Simulation summary

[DD-PBE0] substitutional H on an O site in amorphous gallium zinc oxide (Ga/Zn = 1/5), 21 sampled sites that can trap electrons, Fermi level at the conduction band minimum (remark: a learned potential made the glass; not checked against measurements): fraction of sites with stable charge state -1 = 19 %